First-principles data

Task: estimate the SevenNet-0 (machine-learned potential) result for Sn4Pd5Ag6Cu (Fmm2, no. 42).
Answer: polycrystalline transverse sound velocity 1.243 km/s and θD^el 161.6 K

Q: What does r²SCAN give for Sn3Ge3N8 (Imm2, no. 44)?
A: The electron effective mass is 0.14 mₑ.

Q: What does r²SCAN give for Pb5S2Se3 (Immm, no. 71) (remark: doubtful)?
A: The harmonic average of the effective mass of holes over crystal directions is 0.140 mₑ.

Q: What does r2SCAN+SOC give for a Ga dopant on an Al site (next to 4 Pt) in Al3CuPt2 (P-4m2, no. 115) (1 in 12) (remark: doubtful: it includes the strain energy of another functional's geometry)?
A: The energy of substitution is 0.5 eV.